DFT results

Si dangling bond (backed by two Ge and one Si) with N in place of the Si near the interface of HfO2/SiO2 on Si0.75Ge0.25(001) strained to Si, 0.6-Å depth in Si0.75Ge0.25 relative to interface 4, where the lower (001) face of Si0.75Ge0.25 meets SiO2
functional: HISS
remark: one site in one model; not checked against measurements
passivation reaction energy (negative if exothermic) exchanging atoms with N2 molecules and Si (Fermi level at mid-gap of Si0.75Ge0.25): -0.36 eV

Si dangling bond (backed by three Si) with N in place of the Si near the interface of nitrided SiO2 on Si(001), 1.4 angstroms inside the silicon from interface 1
functional: HISS
remark: one site in one model; not checked against measurements
passivation reaction energy (negative if exothermic) exchanging atoms with N2 molecules and Si (Fermi level at mid-gap of Si): -0.74 eV

a Si dangling bond (backed by three Si) with N in place of the Si near the interface of HfO2 on Si(001), 0.7 Å into the Si from interface 2, the lower (001) face of Si against HfO2
functional: r2SCAN
remark: one site in one model; not checked against measurements
passivation reaction energy (negative if exothermic) exchanging atoms with N2 molecules and Si (Fermi level at mid-gap of Si): -0.45 eV